amorphous InGaZnO$_{4}$ cooled from the melt at 270 K/ps, H atom (neighbours Zn at 1.74 Å (which has 4 O), In at 2.06 Å (5 O); nearest O at 2.33 and 2.42 Å) with the most spin in its sphere at interstitial H (charge 0; as H on metal; nearest metals Zn at 1.7 Å, In at 2.1 Å, Ga at 2.7 Å, Zn at 2.8 Å and Ga at 3.0 Å)
functional: LAK on r2SCAN geometries
remark: a learned potential made the glass; the structure isn't a minimum in HSE06; this form is never the stable one in HSE06
s-orbital spin population in the atom's PAW sphere: 0.182 electrons